1. BaCaN<sub>4</sub> (space group C2), neutral Ca antisite on the Ba site, 24-atom supercell, elemental reference states: OFR2 (remark: doubtful: it includes the strain energy of another functional's geometry) E<sub>form</sub> 0.54 eV
2. Mg3Cd3S2Se4 (space group P3m1), neutral Se interstitial, 36-atom cell, from the pure elements: LAK (remark: doubtful: it includes the strain energy of another functional's geometry) E<sub>form</sub> 1.96 eV
3. TiAgIn, (11-20) thin film, film thickness ~9 Å: PBEsol work function Φ 4.52 eV
4. PdAg<sub>3</sub> (space group P6<sub>3</sub>/mmc), neutral Pd antisite on the Ag site, 24-atom supercell: AM05 (remark: doubtful) mean density of states in a window of roughly ±0.4 eV centred on E<sub>F</sub> 0.339 states/eV per atom
5. InAl<sub>3</sub>As<sub>3</sub>P (space group Pm): LDA energy relative to the composition-weighted average of InAl<sub>3</sub>As<sub>4</sub> and InAl<sub>3</sub>P<sub>4</sub> in their Pmm2 forms 3.135 meV atom⁻¹
6. HfSn2S4Se2 (space group C2/m), sheet, 3 layers: r²SCAN+rVV10 EA 5.57 eV
7. SrHOI (space group P6<sub>3</sub>mc): MACE-MPA-0 (machine-learned potential) lowest optical phonon frequency at Γ (imaginary shown as negative) 25.32 1/cm
8. Sn<sub>3</sub>Se<sub>3</sub>S, 2D sheet: HSE06 computed maximum gap around the Fermi energy 0.690 eV, computed energy separation between the highest filled and lowest empty states 0.690 eV
9. BaLaCuS2Se (space group Cmcm), neutral S interstitial, 36-atom cell, from the pure elements: r²SCAN+D3(BJ)-ATM E<sub>form</sub> 0.47 eV
10. NbFeRh6 (space group P4/mmm), Mn substituting for Fe, 1 in 4: r2SCAN energy of substitution -0.50 eV
11. NbIrCuAl (space group F-43m), In substituting for Al, substituted fraction x = 1/8: HSE06 (remark: doubtful: it includes the strain energy of another functional's geometry) energy of substitution 1.19 eV
12. Co<sub>6</sub>ZrSi<sub>4</sub> (space group P-6m2), neutral vacant Co site (12-fold site), 33-atom supercell, elemental reference states: PBEsol E<sub>form</sub> 1.69 eV
13. CrFeCo<sub>2</sub> (space group I-4m2): PBEsol (remark: doubtful) longitudinal wave speed c<sub>L</sub> in a polycrystal 6.596 km s⁻¹, transverse acoustic velocity v<sub>T</sub> in polycrystalline form 3.917 km s⁻¹, Debye temperature from elastic constants 590.2 K
14. AlOCl (space group Pca21): rVV10 formation enthalpy -2.56 eV per atom; vs experiment: AlOCl (orthorhombic): formation enthalpy = -793.3 kJ/mol (298 K)
15. Sc<sub>2</sub>Zr<sub>2</sub>Fe<sub>2</sub>Si<sub>3</sub>Ge (space group Cm): MACE-MPA-0 (machine-learned potential) transverse acoustic velocity v<sub>T</sub> in polycrystalline form 3.648 km s⁻¹, Debye temperature from elastic constants 476.3 K
16. Sc<sub>3</sub>RuCo<sub>2</sub>Ga<sub>3</sub> (space group P31m), neutral Ga antisite on the Co site, 27-atom supercell: PBEsol mean density of states in a window of roughly ±0.4 eV centred on E<sub>F</sub> 0.735 states/eV per atom, total magnetic moment per cell 0.000 Bohr magnetons, highest spin magnetic moment among all atomic sites 0.000 Bohr magnetons
17. orthorhombic PdSi, Cd substituting for Pd, substituted fraction x = 1/16: HSE06 (remark: doubtful: it includes the strain energy of another functional's geometry) energy of substitution 3.13 eV
18. TaCoTe5 (space group Cmcm): r²SCAN+rVV10 a-axis length 3.635 Å, unit-cell parameter b 13.13 Å, c-axis lattice parameter 15.28 Å, mass density 7.998 g/cm³, average distance from each atom to its closest neighbor 2.600 Å, average interlayer distance d 6.565 Å
19. RuS (space group P4/nmm): r²SCAN+rVV10+SOC mean density of states in a window of roughly ±0.2 eV centred on E<sub>F</sub> 0.296 states/eV per atom, average electron speed at the Fermi level 5.308 10⁵ m/s
20. LaHS<sub>2</sub> (100) surface (space group P2<sub>1</sub>/m), 15.6-Å-thick slab: HSE06 computed bandgap 3.68 eV
21. Li2BaSiSTeSe2 (space group Cm): PET-OMat-S (machine-learned potential) volume per atom 26.7 Å³ per atom
22. Tl<sub>3</sub>TaS<sub>4</sub> (space group I-43m), Ti substituting for Ta, substituted fraction x = 1/4: SevenNet-0 (machine-learned potential) energy of substitution -0.32 eV
23. MgAgCl<sub>3</sub> (10-10) surface (space group P-31m), 17.0-Å-thick slab: N12 (remark: doubtful: it includes the strain energy of another functional's geometry) surface energy σ 0.13 J/m2
24. VMo<sub>2</sub>TaS<sub>8</sub> (space group P-6m2), neutral Ta self-interstitial, 36-atom supercell: BEEF-vdW mean density of states in a window of roughly ±0.4 eV centred on E<sub>F</sub> 0.363 states/eV per atom, spin polarization around the Fermi energy -8.75 %, total magnetic moment per cell 3.771 Bohr magnetons, highest spin magnetic moment among all atomic sites 0.839 Bohr magnetons